Crystal, Space group, System, Functional, Remark, Result
K4Na2MnCl8, #139, -, HSE06, doubtful: it includes the strain energy of another functional's geometry, Na6MnCl8–K6MnCl8 mixing energy (Fm-3m endmembers as reference) 30.59 meV per atom
WSiC2, #160, "neutral C vacancy (3-fold site), periodic cell with 28 atoms", PBEsol, -, mean radial shift ⟨Δr⟩ of the defect's first neighbours (negative if inward) -0.185 Å; largest host-atom relaxation distance 0.486 Å
IrPtO4, Cmmm, "(010) surface, 9.7 Å film", PBE, -, average DOS within approximately ±0.2 eV of the Fermi level 0.603 states/eV per atom
CrFe4, C2/m, -, PBEsol, -, a 11.54 Å; b-axis lattice constant 3.949 Å; unit-cell parameter c 2.413 Å; ρ_calc 8.399 g/cm³; average distance from each atom to its closest neighbor 2.413 Å; interaxial angle β in the conventional cell 97.93 deg